Calculated properties

AgBiPdF₆ in P4₂nm, #102 was studied in r²SCAN, where its mean spins with what they induce (Pd) equals 2 μB.

Within r²SCAN+rVV10, C14H10CuN2O8 in P-1 is found to have a mean spins with what they induce (Cu) of 1 μB.